Computed values

[r2SCAN+rVV10] one Pd atom adsorbed on clean p(2×2)-reconstructed Si(100) with asymmetric dimers: distance to the nearest Si atom (at its lowest site) = 2.36 Å, height above the clean surface's outermost atom (at its lowest site) = -1.34 Å, Bader charge (at its lowest site) = -0.45 e, magnitude of its Hirshfeld spin moment (at its lowest site) = 0.00 μB